Calculated properties

Compound, System, Functional, Remark, log10 uptake rate on Cu(111) minus log10 uptake rate on ZrO2 at 150 °C, log10 uptake rate on Cu(111) minus log10 uptake rate on ZrO2 at 250 °C, log10 uptake rate on Cu(111) minus log10 uptake rate on ZrO2 at 350 °C
"uncovered Cu(111) compared with hydroxyl-covered monoclinic ZrO2(-111), bridging OH density 4.5 nm⁻²", "initial uptake of tetrakis(dimethylamido)zirconium with no inhibitor, under 10 Pa of precursor", transition-state theory on optB88-vdW//r²SCAN+rVV10 (no better than guessing on published processes), "r2SCAN+rVV10 missed its lab check on sticking probabilities; first steps on ideal surfaces, not a film's selectivity; this approach missed its lab check on selectivity; uptake on Cu(111) may be too high; uptake on ZrO2 may be too high", 0.0, -0.1, -0.9